Si at the (11-22)[1-100] symmetric tilt grain boundary in hcp Ru, 1.06 solute atoms per nm² | PBEsol (remark: the same calculation in r2SCAN missed its lab check) | segregation energy from its most stable site in bulk Ru (negative if bound) (most stable site) -0.35 eV
H diffusion along the coincidence interface of Ru(0001) with Ti-terminated TiN(111), matched at 16:13 surface cells, rotated by 13.9°, TiN strained by 0.3% and 0.3% | r2SCAN (remark: this method missed its lab check; an idealized interface) | segregation energy from its most stable site in bulk Ru (negative if bound) -0.52 eV